Simulation summary

Crystal & Symmetry & Theory & Remark & Enthalpy of mixing ΔH_mix from the P4/mbm end members V₂MoGe₂ and Zr₂MoGe₂ [meV atom⁻¹] \\
\hline
orthorhombic Mo₂V₃ZrGe₄ & Amm2, orthorhombic & LDA & doubtful: it includes the strain energy of another functional's geometry & 48.25 \\
orthorhombic Mo₂VZr₃Ge₄ & Amm2, orthorhombic & LAK & doubtful: it includes the strain energy of another functional's geometry & 39.35 \\